Simulation summary

- In3Na3Se4S2 in C2/m, monoclinic: DFT-r2SCAN average distance between Se and its 6 nearest neighbours 2.882 Å, average distance between S and its 6 nearest neighbours 2.821 Å